ordered SnSe0.2Te0.8 (C2/m, #12) / DFT-HSE06 / volume: 31.1 Å^3/atom
Zr2BS (P63/mmc) / DFT-HSE06 / mean density of states in a window of roughly ±0.2 eV centred on EF: 0.339 states/eV per atom
ordered Zn0.25Hg0.75Se (R3m, #160) / Stillinger-Weber (force field) (remark: without LO-TO splitting) / highest phonon wavenumber at q = 0 (without LO–TO splitting): 311 cm^-1
LaPdZn2Si (Imm2, #44) / TM / mean density of states in a window of roughly ±0.2 eV centred on EF: 0.517 states/eV per atom
KLi2BiS4 (I-42m, #121) / r2SCAN+D4 / hole effective mass mh* harmonically averaged over directions: 3.168 mₑ
In2S2Se (Cc, #9) / DFT-r2SCAN / frequency of the lowest Γ-point optical mode (negative values denote imaginary frequencies): 39.96 cm^-1 / relative permittivity εr (electronic contribution, averaged over directions): 5.659 / long-wavelength refractive index n∞ averaged over polarisation directions: 2.379
Mg2Zn5S7 (R3m) / DFT-PBEsol / elastic tensor component C13: 44.12 GPa / elastic tensor component C33: 128.9 GPa / elastic tensor component C44: 21.90 GPa / VRH Poisson's ratio: 0.329 / longitudinal sound velocity vl (polycrystalline): 5.534 km s⁻¹ / vt (polycrystal): 2.794 km s⁻¹
HgSb2S2Cl2 (C2/m) / DFT-PBEsol (remark: without LO-TO splitting) / highest phonon wavenumber at q = 0 (without LO–TO splitting): 292 cm^-1
Rb2KTeH (P4/mmm), +2% uniaxial strain along [100] / DFT-r2SCAN / static dielectric constant κ: 12.8
MgCd2Be2Te5 (I-4m2, #119) / HISS / calculated energy band gap: 2.78 eV
Ba2CoZnO2Se2 (P3m1) / DFT-HSE06 (remark: not the ground state) / calculated energy band gap: 2.56 eV
Cs3TaO2S2 (Imm2, #44) / DFT-HSE06 / calculated energy band gap: 4.02 eV
K2PBr5 (C2, #5) / DFT-r2SCAN / volume: 40.3 Å^3/atom
Ru2Cu (P63/mmc) / AM05 / mean density of states in a window of roughly ±0.2 eV centred on EF: 1.136 states/eV per atom
Nb4B2SnTe (P-6m2, #187), ε_[11-20] = -2.4%, uniaxial / DFT-PBEsol / frequency of the lowest Γ-point optical mode (negative values denote imaginary frequencies): 86.79 cm^-1
ordered Ge0.625Si0.375 (Cm, #8), biaxially strained by -1% in the (010) plane / DFT-r2SCAN / frequency of the lowest Γ-point optical mode (negative values denote imaginary frequencies): 74.19 cm^-1
Sr2CaO3 (P-3m1), -0.5% biaxial strain in the (0001) plane / DFT-r2SCAN / strain energy: 0.612 meV per atom / average in-plane normal stress (+ tensile, − compressive): -1.016 GPa
GeF4 (germanium(IV) fluoride) (I-43m, #217), pressure: 6 GPa / PET-OMat-S+D3(BJ) (machine-learned potential) / frequency of the lowest Γ-point optical mode (negative values denote imaginary frequencies): 147.5 cm^-1
HfSn2Se6 (R-3, #148), ε_[11-20] = +2.4%, uniaxial / rev-vdW-DF2 / mean density of states in a window of roughly ±0.2 eV centred on EF: 0.306 states/eV per atom / strain energy: 3.541 meV per atom / uniaxial stress (tension positive): 1.603 GPa
SrO (F-43m), on the lattice of BaO / DFT-r2SCAN / avg. NN distance rNN: 2.565 Å / mean Sr-site bond distance (CN = 4): 2.565 Å
VAu5 (P2/m, #10), biaxially strained by -0.75% in the (001) plane / DFT-PBEsol / volume: 16.6 Å^3/atom
GdPd2In (Fm-3m), +1% biaxial strain in the (001) plane / WC / calculated energy band gap: 0.00 eV
La3SbBiAs (C2/c, #15), pressure: 1 GPa / DFT-r2SCAN / longest Bi–neighbour distance in the first coordination sphere: 3.332 Å / ΔV/V: -1.689 %
BeCd3Te3S (Cm, #8) / r2SCAN+D3(BJ)-ATM / CBM effective mass: 0.14 mₑ